When a W atom (bonded to 6 F, and to Rh of the surface) of intact adsorbed WF6 on clean Rh(111) (coverage 1.01 per nm²) is calculated with PBEsol ΔSCF on r2SCAN+rVV10 geometries (remark: not checked against measurements; less sure for a transition metal in a compound), the core-level W 4f7/2 binding-energy shift (relative to W bonded to 6 F in gaseous WF6, after adding the adsorbate-free surface's work function) is -5.82 eV.